Relaxed structures from a DFT study of N on O's site near the interface of SiO2 on the polar faces of Al0.25Ga0.75N

They can include metastable forms and reference structures, such as a clean host or a free molecule. Learned potentials proposed many of the starting structures, and made any amorphous part.

A periodic cell (Al20Ga59H6N76O72Si33, charge +3), relaxed in r2SCAN:
266
Lattice="11.4786 0 0 -0.4415 11.4701 0 0.8757 -0.6175 24.9292" pbc="T T T"
N 2.322 8.824 0.443
N 8.51 7.165 0.505
N 4.643 11.054 0.601
N 9.423 4.148 0.694
N 6.258 4.89 0.75
N 3.312 5.705 0.734
N 0.177 6.439 0.712
N 5.434 7.923 0.694
N 10.779 9.555 0.849
N 1.91 0.41 0.859
N 10.396 1.12 0.934
N 7.244 1.898 0.868
N 4.149 2.685 0.944
N 1.054 3.389 0.855
N 7.805 10.316 0.857
Ga 10.311 7.707 1.233
Ga 4.109 9.288 1.221
Ga 3.765 0.84 1.319
Ga 11.175 4.693 1.339
Ga 8.052 5.398 1.259
Ga 1.938 7.028 1.269
Ga 7.234 8.505 1.308
Al 1.078 10.059 1.274
Ga 6.816 0.078 1.353
Al 0.621 1.649 1.449
Ga 9.037 2.382 1.397
Ga 2.805 3.967 1.435
Al 5.035 6.171 1.387
Al 9.51 10.842 1.437
Ga 5.926 3.164 1.491
N 10.299 7.73 3.222
N 4.126 9.233 3.231
N 1.125 9.993 3.204
N 6.793 0.096 3.309
N 3.745 0.863 3.296
N 0.65 1.651 3.323
N 11.193 4.702 3.294
N 8.056 5.453 3.251
N 5.026 6.226 3.289
N 1.994 7.025 3.264
N 7.177 8.489 3.264
N 9.468 10.799 3.318
N 8.997 2.412 3.352
N 5.928 3.212 3.409
N 2.831 4.007 3.371
Ga 1.97 0.33 3.881
Ga 10.349 1.13 3.919
Ga 4.143 2.663 3.946
Ga 1.054 3.444 3.944
Ga 9.416 4.218 3.919
Al 6.337 4.984 3.921
Al 3.281 5.763 3.916
Ga 0.194 6.494 3.876
Ga 8.537 7.229 3.886
Al 5.442 7.997 3.872
Al 2.404 8.771 3.888
Ga 10.813 9.508 3.864
Ga 7.682 10.276 3.907
Ga 4.593 11.024 3.92
Ga 7.23 1.881 3.959
N 1.954 0.359 5.841
N 6.343 4.994 5.822
N 3.248 5.789 5.829
N 8.545 7.265 5.846
N 5.431 8.049 5.793
N 2.424 8.768 5.831
N 10.803 9.538 5.828
N 10.338 1.141 5.861
N 7.212 1.863 5.903
N 4.133 2.676 5.892
N 1.016 3.471 5.883
N 9.467 4.239 5.877
N 0.218 6.48 5.863
N 7.641 10.329 5.87
N 4.615 11.027 5.895
Ga 8.999 2.425 6.448
Al 1.952 7.022 6.446
Ga 10.325 7.758 6.444
Ga 9.444 10.808 6.424
Al 6.782 0.109 6.474
Ga 3.723 0.868 6.471
Ga 0.634 1.654 6.461
Ga 5.918 3.211 6.483
Ga 2.803 3.991 6.453
Al 11.209 4.731 6.452
Ga 8.097 5.485 6.507
Ga 5.03 6.27 6.506
Ga 7.196 8.525 6.485
Al 4.158 9.277 6.467
Ga 1.085 10.051 6.476
N 11.208 4.72 8.348
N 6.777 0.139 8.374
N 3.695 0.928 8.43
N 0.662 1.627 8.411
N 8.994 2.422 8.376
N 5.886 3.256 8.444
N 2.826 3.968 8.398
N 1.959 7.03 8.379
N 10.296 7.789 8.396
N 4.197 9.261 8.404
N 9.444 10.815 8.363
N 8.052 5.471 8.465
N 5.08 6.275 8.51
N 7.163 8.507 8.456
N 1.093 10.124 8.494
Al 4.137 2.717 8.929
Al 1.982 0.441 9.025
Ga 10.329 1.14 8.965
Ga 7.224 1.937 9.016
Ga 1.052 3.437 9.027
Ga 9.44 4.205 9.01
Ga 0.152 6.509 8.965
Ga 2.429 8.806 9.001
Ga 10.75 9.56 9.02
Ga 7.672 10.313 8.986
Ga 4.58 11.084 9.029
Al 6.337 4.979 9.13
Ga 3.294 5.73 9.052
Ga 8.54 7.259 9.088
Al 5.46 8.032 9.152
N 4.093 2.779 10.771
N 10.313 1.167 10.87
N 9.462 4.145 10.925
N 0.188 6.56 10.896
N 7.699 10.321 10.901
N 1.998 0.474 10.99
N 7.268 1.947 10.976
N 1.002 3.373 10.98
N 3.218 5.783 11.044
N 8.572 7.256 11.035
N 10.763 9.607 11.013
N 4.553 11.072 11.005
N 6.331 4.96 11.101
N 5.409 8.096 11.137
N 2.41 8.8 11.118
Al 1.901 7.018 11.302
Ga 1.065 10.146 11.305
Ga 6.808 0.148 11.514
Ga 3.835 1.05 11.522
Ga 11.215 4.731 11.53
Ga 9.413 10.888 11.534
Al 0.551 1.613 11.57
Al 9.027 2.412 11.552
Ga 5.833 3.114 11.571
Ga 2.767 3.941 11.63
Ga 8.165 5.435 11.661
Ga 10.337 7.777 11.746
Ga 7.268 8.557 11.671
Al 4.135 9.386 11.743
Ga 5.001 6.249 11.806
O 5.049 1.949 12.992
O 11.71 1.038 13.184
O 9.274 2.157 13.243
H 2.778 3.786 13.16
O 6.883 -0.213 13.267
O 11.371 5.169 13.276
H 10.538 7.932 13.265
O 8.684 5.199 13.373
O 7.647 8.873 13.434
O 4.941 6.115 13.629
O 3.592 9.781 13.556
O 9.098 11.063 13.635
Si 10.28 1.116 13.944
Si 7.559 10.369 14.004
Si 10.069 5.214 14.217
Si 5.148 2.202 14.617
O 2.961 7.416 14.743
O 6.279 3.378 14.776
N 4.568 9.631 14.882
Si 4.069 6.202 14.976
Si 3.046 8.967 15.02
O 3.646 2.493 15.14
O 10.16 3.981 15.241
O 3.032 4.979 15.152
O 10.021 6.541 15.172
O 5.601 0.91 15.453
O 10.542 1.417 15.5
O 7.044 10.493 15.54
O 1.108 3.11 15.724
Si 2.653 3.564 15.838
Si 5.471 10.855 15.781
O 7.686 5.54 15.864
O 1.872 9.489 15.939
Si 11.013 2.892 16.052
Si 7.056 4.026 16.07
O 4.932 6.501 16.347
Si 8.866 6.627 16.298
O 8.553 8.22 16.545
O 10.854 9.574 16.636
O 8.083 2.96 16.717
O 5.869 4.218 17.158
Si 0.861 9.317 17.248
O 4.908 10.464 17.242
O 2.969 3.704 17.388
Si 9.407 9.343 17.369
O 10.549 3.006 17.603
O 8.566 10.701 17.648
Si 5.518 5.706 17.69
O 9.396 6.12 17.741
O 1.003 7.846 17.934
Si 8.985 2.914 18.085
O 1.316 10.466 18.299
O 6.853 6.246 18.483
Si 3.073 4.533 18.754
O 4.321 5.573 18.753
Si 4.863 10.94 18.815
O 8.789 1.541 18.886
Si 8.36 5.731 18.931
O 9.851 8.881 18.864
Si 8.398 -0.013 18.969
O 4.39 0.808 18.983
O 1.758 5.452 18.961
O 6.816 -0.126 19.126
O 8.482 4.117 19.061
Si 1.327 6.975 19.294
O 4.361 9.676 19.717
Si 1.603 -0.437 19.828
O 3.333 3.35 19.805
O 2.059 1.1 20.004
Si 3.546 1.767 20.016
O 2.564 7.723 20.016
Si 9.88 9.8 20.215
O 8.85 6.44 20.294
O 11.527 6.822 20.29
O 8.566 10.723 20.281
O 11.109 10.841 20.27
Si 3.22 9.035 20.691
O 2.081 10.174 20.838
Si 10.134 7.072 21.059
O 9.972 8.661 21.337
O 4.382 1.791 21.398
O 5.878 -0.278 22.083
O 3.651 8.622 22.215
Si 5.263 1.132 22.542
O 10.091 6.42 22.575
O 5.352 4.127 23.25
O 1.568 7.296 23.248
O 6.137 8.615 23.164
O 6.449 1.948 23.308
O 11.509 4.248 23.293
O 10.208 1.888 23.408
O 8.811 4.087 23.383
O 2.764 4.667 23.362
O 7.407 6.215 23.416
O 1.574 0.869 23.502
O 4.711 6.559 23.528
Si 2.718 8.363 23.538
O 8.223 -0.577 23.583
O 8.716 8.305 23.598
Ga 6.042 10.345 23.558
O 10.361 10.319 23.627
O 4.163 0.624 23.688
Ga 7.055 3.75 23.721
Ga 1.205 5.557 23.673
Si 8.965 6.72 23.694
O 2.034 9.848 23.674
Si 10.234 3.438 23.801
Si 6.164 7.213 23.845
Ga 11.308 0.565 23.863
Si 4.21 5.043 23.866
Si 2.746 -0.069 24.024
Si 8.885 9.835 24.009
H 8.101 1.244 24.771
H 1.96 2.769 24.758
H 11.597 9.027 24.756
H 5.095 2.108 24.858

A periodic cell (Al20Ga59H6N76O72Si33, net moment 1 μB), relaxed in r2SCAN:
266
Lattice="11.4786 0 0 -0.4415 11.4701 0 0.8757 -0.6175 24.9292" pbc="T T T"
N 2.304 8.823 0.447
N 8.498 7.159 0.495
N 4.629 11.047 0.592
N 9.409 4.14 0.69
N 3.298 5.7 0.73
N 0.164 6.431 0.712
N 5.425 7.915 0.694
N 6.245 4.877 0.75
N 10.762 9.551 0.847
N 7.792 10.309 0.848
N 1.888 0.402 0.862
N 10.38 1.116 0.932
N 7.231 1.888 0.871
N 1.039 3.379 0.853
N 4.14 2.68 0.954
Ga 10.298 7.699 1.238
Ga 4.099 9.284 1.222
Ga 3.751 0.833 1.316
Ga 11.159 4.685 1.346
Ga 8.035 5.389 1.26
Ga 1.925 7.018 1.274
Ga 7.225 8.499 1.313
Al 1.06 10.052 1.284
Ga 6.8 0.069 1.356
Ga 9.02 2.376 1.411
Ga 2.792 3.958 1.434
Al 5.025 6.157 1.384
Al 9.492 10.84 1.444
Al 0.601 1.641 1.46
Ga 5.916 3.154 1.505
N 8.043 5.44 3.248
N 10.283 7.713 3.218
N 4.115 9.217 3.226
N 1.111 9.975 3.203
N 6.784 0.079 3.306
N 3.735 0.845 3.289
N 0.636 1.635 3.324
N 11.179 4.681 3.291
N 5.015 6.209 3.284
N 1.981 7.006 3.261
N 7.168 8.475 3.263
N 9.454 10.785 3.316
N 8.984 2.395 3.355
N 5.918 3.196 3.417
N 2.817 3.988 3.367
Ga 1.959 0.319 3.884
Ga 10.334 1.115 3.936
Ga 9.4 4.201 3.931
Al 6.328 4.968 3.927
Al 3.27 5.741 3.914
Ga 0.173 6.474 3.881
Ga 8.524 7.214 3.899
Al 5.433 7.98 3.872
Al 2.391 8.753 3.888
Ga 10.793 9.493 3.87
Ga 7.671 10.265 3.923
Ga 4.583 11.012 3.923
Ga 7.219 1.864 3.974
Ga 4.131 2.644 3.952
Ga 1.039 3.426 3.952
N 1.95 0.335 5.83
N 6.336 4.97 5.823
N 3.243 5.754 5.817
N 5.426 8.024 5.785
N 2.416 8.736 5.816
N 10.788 9.508 5.819
N 10.331 1.108 5.871
N 7.203 1.833 5.91
N 4.125 2.644 5.892
N 1.004 3.44 5.883
N 9.453 4.211 5.879
N 0.198 6.448 5.856
N 8.536 7.242 5.854
N 7.635 10.305 5.882
N 4.611 11.003 5.891
Al 1.938 6.982 6.43
Al 6.776 0.083 6.492
Ga 3.712 0.835 6.486
Ga 0.629 1.618 6.48
Ga 8.994 2.393 6.463
Ga 5.91 3.183 6.493
Ga 2.791 3.956 6.459
Al 11.194 4.695 6.459
Ga 8.091 5.46 6.523
Ga 5.022 6.244 6.509
Ga 10.316 7.74 6.467
Ga 7.188 8.502 6.504
Al 4.153 9.252 6.46
Ga 1.07 10.027 6.466
Ga 9.444 10.776 6.456
N 11.197 4.67 8.344
N 1.943 6.964 8.334
N 6.773 0.105 8.39
N 3.687 0.882 8.443
N 0.665 1.576 8.423
N 8.992 2.383 8.383
N 5.879 3.227 8.448
N 2.823 3.919 8.394
N 10.293 7.77 8.416
N 4.194 9.232 8.377
N 1.084 10.092 8.433
N 9.455 10.766 8.394
N 8.049 5.444 8.477
N 5.074 6.247 8.505
N 7.148 8.479 8.471
Al 4.129 2.675 8.942
Ga 2.399 8.761 8.939
Ga 10.325 1.101 8.984
Ga 7.222 1.909 9.029
Ga 1.045 3.392 9.041
Ga 9.431 4.165 9.025
Ga 3.287 5.685 9.037
Ga 0.134 6.464 8.954
Ga 7.674 10.281 9.01
Ga 4.575 11.04 9.044
Al 1.972 0.367 9.059
Al 6.333 4.951 9.139
Ga 8.531 7.24 9.114
Ga 10.795 9.537 9.087
Al 5.437 8.008 9.162
N 4.098 2.731 10.777
N 10.319 1.12 10.889
N 9.447 4.106 10.936
N 0.172 6.491 10.88
N 2.389 8.691 10.879
N 7.708 10.292 10.927
N 2.005 0.392 11.005
N 7.269 1.92 10.98
N 1.007 3.316 10.986
N 3.218 5.723 11.024
N 4.548 11.024 11.043
N 6.326 4.934 11.103
N 8.553 7.243 11.058
N 10.844 9.579 11.086
Al 1.894 6.958 11.199
N 5.362 8.08 11.158
Ga 6.812 0.117 11.533
Ga 3.813 1.008 11.518
Ga 11.211 4.674 11.531
Ga 9.45 10.831 11.547
Al 0.57 1.548 11.566
Al 9.036 2.371 11.564
Ga 5.83 3.082 11.574
Ga 1.191 10.056 11.605
Ga 2.763 3.894 11.655
Ga 8.173 5.407 11.666
Ga 7.237 8.542 11.697
Al 3.971 9.339 11.695
Ga 4.986 6.217 11.806
Ga 10.348 7.743 11.755
O 5.058 1.96 13.023
O 2.57 9.78 13.126
O 11.752 0.993 13.197
H 2.815 3.784 13.174
O 7.02 -0.009 13.303
O 9.332 2.141 13.256
O 11.379 5.126 13.277
H 10.557 7.852 13.269
O 8.681 5.237 13.388
O 7.565 8.934 13.459
O 4.969 6.049 13.637
O 9.144 11.038 13.723
Si 10.326 1.094 13.96
Si 7.555 10.429 14.038
Si 10.07 5.224 14.2
Si 5.181 2.25 14.633
O 3.175 7.65 14.615
Si 2.939 9.243 14.667
N 4.498 9.922 14.735
O 6.362 3.384 14.771
Si 4.101 6.344 14.961
O 3.708 2.684 15.142
O 10.138 3.997 15.247
O 2.983 5.196 15.244
O 10.074 6.544 15.18
O 5.567 0.967 15.528
O 10.618 1.448 15.509
O 7 10.512 15.571
O 1.133 3.222 15.701
Si 2.672 3.718 15.826
O 1.864 9.53 15.84
Si 5.425 10.882 15.821
O 7.726 5.577 15.89
Si 11.046 2.943 16.032
Si 7.095 4.063 16.063
O 5 6.596 16.332
Si 8.924 6.654 16.292
O 8.608 8.25 16.538
O 8.101 2.997 16.749
O 10.897 9.631 16.656
O 5.885 4.273 17.126
Si 0.941 9.364 17.179
O 4.917 10.51 17.308
O 2.967 3.753 17.393
Si 9.451 9.374 17.366
O 10.591 3.046 17.596
Si 5.553 5.768 17.656
O 9.439 6.157 17.748
O 8.608 10.734 17.651
O 1.048 7.898 17.912
Si 9.032 2.954 18.089
O 1.414 10.501 18.255
O 6.886 6.276 18.483
Si 3.113 4.583 18.749
O 4.355 5.629 18.723
O 8.841 1.578 18.893
Si 8.394 5.771 18.927
O 9.861 8.894 18.864
Si 4.916 10.971 18.866
Si 8.453 0.022 18.976
O 1.8 5.503 18.976
O 4.463 0.85 19.056
O 8.536 4.156 19.075
O 6.877 -0.104 19.166
Si 1.356 7.03 19.276
Si 1.673 -0.399 19.777
O 3.394 3.403 19.804
O 4.422 9.694 19.756
O 2.101 1.149 19.971
O 2.58 7.78 20.015
Si 3.591 1.819 20.05
Si 9.938 9.826 20.201
O 11.176 10.857 20.201
O 8.87 6.49 20.289
O 11.548 6.857 20.266
O 8.64 10.769 20.287
Si 3.256 9.075 20.709
O 2.135 10.236 20.823
Si 10.163 7.105 21.056
O 10.034 8.698 21.334
O 4.381 1.851 21.455
O 5.793 -0.295 22.086
O 3.648 8.627 22.228
Si 5.266 1.132 22.577
O 10.093 6.433 22.561
O 5.347 4.147 23.249
O 1.556 7.301 23.246
O 6.152 8.616 23.165
O 11.485 4.266 23.287
O 6.467 1.91 23.35
O 10.21 1.899 23.384
O 8.786 4.083 23.387
O 2.757 4.686 23.351
O 7.402 6.232 23.404
O 1.556 0.862 23.494
O 4.689 6.582 23.542
Si 2.709 8.363 23.546
Ga 6.029 10.354 23.533
O 8.214 -0.581 23.57
O 8.738 8.31 23.578
O 10.349 10.33 23.616
O 4.137 0.657 23.72
Ga 7.025 3.69 23.729
Ga 1.195 5.56 23.686
Si 8.958 6.723 23.684
O 2.029 9.852 23.666
Si 10.217 3.444 23.801
Si 6.155 7.216 23.846
Ga 11.291 0.574 23.881
Si 4.208 5.052 23.858
Si 2.732 -0.064 24.03
Si 8.876 9.839 24.003
H 8.07 1.242 24.774
H 1.945 2.754 24.756
H 11.581 9.025 24.755
H 5.1 2.104 24.868

A periodic cell (Al20Ga59H6N76O72Si33, charge -2, net moment 1 μB), relaxed in r2SCAN:
266
Lattice="11.4786 0 0 -0.4415 11.4701 0 0.8757 -0.6175 24.9292" pbc="T T T"
N 2.337 8.843 0.425
N 8.514 7.179 0.489
N 4.654 11.073 0.597
N 9.431 4.163 0.68
N 6.261 4.892 0.737
N 3.317 5.717 0.728
N 0.187 6.456 0.705
N 5.44 7.929 0.7
N 1.924 0.429 0.833
N 1.062 3.4 0.845
N 10.792 9.574 0.834
N 10.405 1.134 0.923
N 7.255 1.909 0.862
N 4.161 2.693 0.932
N 7.816 10.334 0.85
Ga 10.322 7.722 1.245
Ga 4.118 9.305 1.231
Ga 3.775 0.852 1.335
Ga 11.184 4.709 1.349
Ga 8.052 5.407 1.262
Ga 1.95 7.045 1.276
Ga 7.243 8.52 1.322
Al 1.096 10.072 1.268
Ga 6.824 0.093 1.371
Ga 9.046 2.398 1.412
Ga 2.817 3.973 1.439
Al 5.044 6.171 1.392
Al 9.521 10.858 1.448
Al 0.63 1.659 1.453
Ga 5.934 3.173 1.502
N 8.066 5.458 3.245
N 10.312 7.731 3.217
N 4.143 9.237 3.225
N 1.143 9.994 3.186
N 6.809 0.099 3.31
N 3.76 0.864 3.292
N 0.667 1.653 3.314
N 9.011 2.417 3.348
N 11.208 4.704 3.287
N 5.038 6.227 3.288
N 2.01 7.026 3.257
N 7.192 8.493 3.265
N 9.484 10.802 3.313
N 5.939 3.216 3.409
N 2.844 4.009 3.365
Ga 1.983 0.332 3.901
Ga 10.364 1.134 3.94
Ga 9.432 4.223 3.94
Al 6.35 4.986 3.94
Al 3.293 5.762 3.937
Ga 0.207 6.494 3.902
Ga 8.552 7.232 3.912
Al 5.456 7.999 3.891
Al 2.42 8.773 3.9
Ga 10.827 9.512 3.883
Ga 7.699 10.285 3.936
Ga 4.607 11.029 3.944
Ga 7.244 1.888 3.983
Ga 4.153 2.664 3.972
Ga 1.067 3.446 3.965
N 1.973 0.341 5.833
N 6.358 4.988 5.827
N 3.267 5.778 5.834
N 5.45 8.044 5.795
N 2.454 8.753 5.813
N 10.826 9.521 5.823
N 10.359 1.127 5.861
N 7.228 1.857 5.907
N 4.144 2.662 5.897
N 1.034 3.462 5.886
N 9.492 4.235 5.878
N 0.243 6.468 5.867
N 8.568 7.258 5.856
N 7.663 10.324 5.88
N 4.635 11.019 5.894
Al 6.799 0.103 6.505
Ga 3.732 0.848 6.521
Ga 0.659 1.636 6.492
Ga 9.024 2.415 6.469
Ga 5.926 3.201 6.52
Ga 2.819 3.979 6.499
Al 11.233 4.72 6.493
Ga 8.117 5.473 6.537
Ga 5.046 6.267 6.547
Al 1.98 7.019 6.485
Ga 10.354 7.75 6.491
Ga 7.214 8.518 6.52
Al 4.176 9.27 6.505
Ga 1.114 10.026 6.509
Ga 9.479 10.793 6.465
N 6.796 0.129 8.383
N 3.695 0.889 8.448
N 0.691 1.595 8.413
N 9.025 2.411 8.374
N 2.85 3.946 8.422
N 11.241 4.705 8.373
N 1.997 7.025 8.384
N 10.337 7.766 8.423
N 4.229 9.255 8.408
N 9.492 10.782 8.388
N 5.89 3.241 8.458
N 8.073 5.448 8.476
N 5.099 6.273 8.527
N 7.184 8.492 8.47
N 1.133 10.071 8.456
Ga 10.358 1.127 8.983
Ga 7.252 1.929 9.031
Al 4.135 2.669 8.997
Ga 9.47 4.185 9.047
Ga 0.21 6.499 9.028
Ga 7.696 10.304 9.002
Al 1.976 0.359 9.101
Ga 1.076 3.397 9.081
Ga 3.304 5.721 9.106
Ga 8.57 7.244 9.112
Ga 2.478 8.805 9.13
Ga 10.836 9.537 9.101
Ga 4.59 11.069 9.117
Al 6.349 4.97 9.159
Al 5.469 8.041 9.212
N 4.093 2.707 10.809
N 10.316 1.149 10.88
N 7.734 10.311 10.909
N 1.893 0.341 10.964
N 7.307 1.96 10.957
N 1.023 3.312 11.018
N 9.492 4.123 10.954
N 0.269 6.535 10.952
N 8.601 7.223 11.034
N 6.35 4.958 11.104
N 3.247 5.758 11.069
N 2.542 8.782 11.116
N 10.832 9.546 11.059
N 4.6 11.075 11.053
N 5.449 8.098 11.184
Al 1.982 7.043 11.416
Ga 9.484 10.835 11.443
Ga 6.834 0.169 11.512
Al 0.573 1.519 11.605
Al 9.049 2.385 11.585
Ga 5.836 3.102 11.556
Ga 11.264 4.7 11.554
Ga 2.804 3.881 11.676
Ga 8.194 5.411 11.665
Ga 7.307 8.536 11.663
Ga 3.731 0.98 11.775
Ga 5.02 6.251 11.834
Ga 10.37 7.754 11.776
Ga 1.141 10.065 11.756
Al 4.229 9.462 11.995
O 5.222 2.088 13.011
O 11.635 0.926 13.207
H 2.804 3.864 13.197
O 7.002 -0.1 13.263
O 9.258 2.078 13.278
O 11.368 5.09 13.319
H 10.448 7.804 13.295
O 8.66 5.197 13.398
O 7.623 8.858 13.423
O 1.388 9.526 13.488
O 4.923 6.081 13.669
Si 10.231 1.023 14.014
O 9.042 10.992 13.963
N 4.072 9.9 14.078
Si 7.482 10.329 14.055
Si 10.046 5.196 14.214
O 2.899 7.531 14.441
Si 2.574 9.151 14.514
Si 5.148 2.235 14.61
O 6.28 3.398 14.834
Si 3.943 6.362 14.918
O 3.661 2.655 15.123
O 2.9 5.153 15.237
O 10.033 6.512 15.197
O 5.444 0.845 15.348
O 10.096 3.987 15.283
O 6.607 10.223 15.432
Si 5.018 10.679 15.355
O 10.556 1.432 15.549
O 1.073 3.177 15.748
Si 2.618 3.674 15.808
O 7.613 5.634 15.862
O 2.002 9.384 16.027
Si 10.981 2.914 16.066
Si 6.993 4.123 16.071
O 4.807 6.634 16.336
Si 8.844 6.659 16.257
O 8.556 8.259 16.457
O 10.905 9.556 16.549
O 8.024 3.071 16.723
O 4.46 10.387 16.913
O 5.794 4.328 17.145
Si 0.906 9.275 17.184
Si 9.44 9.386 17.225
O 2.919 3.728 17.378
O 8.602 10.767 17.42
O 10.484 3.007 17.634
Si 5.407 5.816 17.643
O 9.306 6.165 17.737
O 0.93 7.808 17.927
Si 8.905 2.951 18.071
O 1.251 10.428 18.296
Si 4.67 10.871 18.45
O 6.753 6.312 18.482
O 6.69 -0.326 18.665
Si 8.26 -0.04 18.699
Si 3.025 4.536 18.744
O 4.234 5.623 18.739
O 4.348 0.819 18.804
O 8.574 1.54 18.777
O 9.808 8.943 18.751
Si 8.257 5.772 18.905
O 1.684 5.414 19.018
O 8.415 4.154 19.073
Si 1.258 6.959 19.277
O 4.189 9.707 19.53
Si 1.528 -0.457 19.799
O 3.32 3.326 19.769
Si 3.567 1.731 19.918
O 2.076 1.055 19.985
O 2.503 7.692 19.999
Si 9.769 9.862 20.091
O 8.417 10.735 20.054
O 11.006 10.904 20.216
O 8.752 6.483 20.272
O 11.441 6.86 20.267
Si 3.152 9.042 20.605
O 1.953 10.113 20.826
Si 10.041 7.132 21.012
O 9.837 8.729 21.234
O 4.468 1.743 21.265
O 5.818 -0.335 22.078
O 3.646 8.623 22.117
Si 5.295 1.119 22.483
O 10.039 6.478 22.526
O 6.489 1.924 23.248
O 5.347 4.155 23.249
O 1.584 7.33 23.231
O 6.13 8.636 23.19
O 11.476 4.326 23.272
O 10.252 1.927 23.372
O 8.791 4.086 23.378
O 2.763 4.7 23.353
O 7.396 6.25 23.408
O 1.57 0.868 23.475
O 4.689 6.597 23.535
Si 2.761 8.382 23.485
O 8.236 -0.557 23.565
O 4.143 0.732 23.64
O 8.722 8.336 23.592
O 2.115 9.882 23.632
O 10.365 10.339 23.602
Ga 6.048 10.378 23.553
Ga 7.03 3.687 23.71
Ga 1.211 5.595 23.683
Si 8.949 6.75 23.687
Si 10.232 3.471 23.794
Ga 11.311 0.584 23.876
Si 4.216 5.065 23.862
Si 6.154 7.232 23.858
Si 2.773 -0.031 23.999
Si 8.893 9.862 24.009
H 1.972 2.781 24.75
H 11.608 9.04 24.742
H 8.1 1.254 24.766
H 5.096 2.101 24.844
